{"compound": "orthorhombic LaHfGa₂", "space_group": "Cmmm, no. 65", "method": "vdW-DF2", "DOS within ~0.4 eV of EF [states/eV per atom]": 0.913}
{"compound": "rhombohedral VRh₃", "space_group": "R-3m, no. 166", "method": "HSE12s", "DOS within ~0.4 eV of EF [states/eV per atom]": 0.435}
{"compound": "tetragonal Cr₃WSb₈", "space_group": "P422, no. 89", "system": "(110)-plane biaxial strain: -3.6%, cell clamped out of plane", "method": "r2SCAN", "DOS within ~0.4 eV of EF [states/eV per atom]": 0.500, "spin polarization near the Fermi level [%]": 23.26, "maximum atom-resolved spin moment [Bohr magnetons]": 3.413, "strain energy Es [meV atom⁻¹]": 35.39, "direction-averaged in-plane stress σip (positive for tension) [GPa]": -5.019}
{"compound": "Zn3Pt6CoNi2", "space_group": "C2/m", "system": "on the lattice of Mg3Pt6CoNi2", "method": "LDA", "DOS within ~0.4 eV of EF [states/eV per atom]": 0.911, "spin polarization near the Fermi level [%]": -32.07, "maximum atom-resolved spin moment [Bohr magnetons]": 1.800}
{"compound": "trigonal CrTiAs₂", "space_group": "P-3m1, no. 164", "system": "lattice fixed to that of CrHfAs₂", "method": "HSE06", "DOS within ~0.4 eV of EF [states/eV per atom]": 0.456, "maximum atom-resolved spin moment [Bohr magnetons]": 3.559}
{"compound": "NbVB4", "space_group": "Pmmm", "system": "1 + 1 superlattice", "method": "MS2", "DOS within ~0.4 eV of EF [states/eV per atom]": 0.423}
{"compound": "trigonal CrHfAs₂", "space_group": "P-3m1, no. 164", "system": "biaxial ε∥ = +1%, (0001) plane", "method": "HSEsol", "DOS within ~0.4 eV of EF [states/eV per atom]": 0.335, "maximum atom-resolved spin moment [Bohr magnetons]": 3.313, "strain energy Es [meV atom⁻¹]": 2.236, "direction-averaged in-plane stress σip (positive for tension) [GPa]": 1.934}
{"compound": "cubic Mg₂CdNd", "space_group": "Fm-3m, no. 225", "method": "HSE12", "remark": "doubtful: the run may have ended in a false, metastable or unconverged electronic or spin state", "DOS within ~0.4 eV of EF [states/eV per atom]": 0.958, "spin polarization near the Fermi level [%]": 61.48, "maximum atom-resolved spin moment [Bohr magnetons]": 3.808}
{"compound": "IrC2", "space_group": "Immm", "method": "MS2", "DOS within ~0.4 eV of EF [states/eV per atom]": 0.348}
{"compound": "orthorhombic SnPbGeSi", "space_group": "I2₁2₁2₁, no. 24", "method": "LAK", "DOS within ~0.4 eV of EF [states/eV per atom]": 0.081}
{"compound": "orthorhombic Al₅NAs₄", "space_group": "Imm2, no. 44", "method": "PBEsol", "DOS within ~0.4 eV of EF [states/eV per atom]": 0.037, "maximum phonon frequency at Γ (simulation cell) [cm⁻¹]": 644.8}
{"compound": "monoclinic ordered V₅In₀.₅Ga₀.₅", "space_group": "C2/m, no. 12", "system": "(100)-plane biaxial strain: +2%, cell clamped out of plane", "method": "HSE06", "DOS within ~0.4 eV of EF [states/eV per atom]": 0.572, "strain energy Es [meV atom⁻¹]": 14.58, "direction-averaged in-plane stress σip (positive for tension) [GPa]": 8.038}
{"compound": "tetragonal MoCoNi₂Al₂", "space_group": "I4/mmm, no. 139", "method": "r2SCAN", "DOS within ~0.4 eV of EF [states/eV per atom]": 0.485, "spin polarization near the Fermi level [%]": 14.86, "maximum atom-resolved spin moment [Bohr magnetons]": 1.393}
{"compound": "orthorhombic ordered SnS₁.₅Te₀.₅", "space_group": "Pmn2₁, no. 31", "method": "OFR2", "DOS within ~0.4 eV of EF [states/eV per atom]": 0.194}
{"compound": "LaAuAl", "space_group": "Imm2", "system": "on the lattice of LaZnAl", "method": "optB88-vdW", "DOS within ~0.4 eV of EF [states/eV per atom]": 0.644}
{"compound": "Ti3GeN2", "space_group": "P63/mmc", "method": "PBEsol", "DOS within ~0.4 eV of EF [states/eV per atom]": 0.445, "GH [GPa]": 127.5, "Hill Young's modulus EH [GPa]": 318.5, "C11 [GPa]": 357.4, "C12 [GPa]": 116.3, "C13 [GPa]": 148.2}
{"compound": "monoclinic Ta₂GaB", "space_group": "Cm, no. 8", "method": "r2SCAN", "DOS within ~0.4 eV of EF [states/eV per atom]": 0.299}
{"compound": "W8NbMo", "space_group": "P-1", "method": "PBEsol", "DOS within ~0.4 eV of EF [states/eV per atom]": 0.463, "GH [GPa]": 146.0, "Hill Young's modulus EH [GPa]": 377.7, "maximum phonon frequency at Γ (simulation cell) [cm⁻¹]": 273.0, "mixing energy relative to W₄Mo and W₄Nb in the I4/m structure [meV atom⁻¹]": -2.376, "Poisson's ratio (Voigt–Reuss–Hill average)": 0.293}
{"compound": "Pt5Se6Te4", "space_group": "P3m1", "method": "r2SCAN+SOC", "DOS within ~0.4 eV of EF [states/eV per atom]": 0.316}
{"compound": "orthorhombic SrAuZn₂Si", "space_group": "Fmm2, no. 42", "method": "LDA", "DOS within ~0.4 eV of EF [states/eV per atom]": 0.315, "mixing energy relative to SrAuZn₃ and SrAuSi₃ in the I4mm structure [meV atom⁻¹]": -78.50}
{"compound": "orthorhombic NbPdSi", "space_group": "Pnma, no. 62", "method": "LDA", "DOS within ~0.4 eV of EF [states/eV per atom]": 0.574}
{"compound": "orthorhombic Ti₆HfNb₂In₃", "space_group": "Cmmm, no. 65", "system": "biaxial ε∥ = +2.4%, (001) plane", "method": "r2SCAN+rVV10+SOC", "DOS within ~0.4 eV of EF [states/eV per atom]": 1.117, "strain energy Es [meV atom⁻¹]": 9.268, "direction-averaged in-plane stress σip (positive for tension) [GPa]": 3.465}
{"compound": "Hf2NbIn", "space_group": "Cmmm", "method": "LDA", "DOS within ~0.4 eV of EF [states/eV per atom]": 1.007}
{"compound": "orthorhombic Hf₃C", "space_group": "Immm, no. 71", "method": "vdW-DF3-opt2", "DOS within ~0.4 eV of EF [states/eV per atom]": 0.774}